Computed values

According to N12, weberite-type La3O7Ta (ε_[100] = +1%, uniaxial) has a strain energy of 0.753 meV/atom and a uniaxial tensile stress (negative in compression) of 1.786 GPa.

According to TM, GeMg3Se4 (I-42m) has a mean atomic volume of 27.2 Å3/atom.

At the optB88-vdW level, Ge3Si7 (Imm2) (ε_[010] = +1%, uniaxial) shows a theoretical Eg (direct) of 0.464 eV.

At the GAM level, AsK4Na2Sb (P-6m2) shows a mean atomic volume of 37.9 Å3/atom.